Computed values

Q: What does r²SCAN+rVV10//rev-vdW-DF2 give for the dissociation of adsorbed NHN into adsorbed N<sub>2</sub> and H on Ru(10-15) (remark: the same calculation in rev-vdW-DF2 missed its lab check)?
A: The activation barrier from the adsorbed reactant is 1.10 eV.

Q: What does rev-vdW-DF2 give for the dissociation of adsorbed CH<sub>2</sub>CH into adsorbed C<sub>2</sub>H<sub>2</sub> and H on Mo(110) (remark: this method missed its lab check; the saddle is mainly another motion than the bond's breaking)?
A: The activation barrier from the adsorbed reactant is 0.05 eV.

Task: estimate the RPBE//rev-vdW-DF2 result for cyclo[CCH(O)CH<sub>2</sub>CH<sub>2</sub>CCHCH<sub>2</sub>CH<sub>2</sub>]_ads → cyclo[CCH(O)CH<sub>2</sub>CH<sub>2</sub>CCHCH<sub>2</sub>CH]_ads + H_ads at the rhodium (111) surface.
Answer: activation barrier from the adsorbed reactant 0.34 eV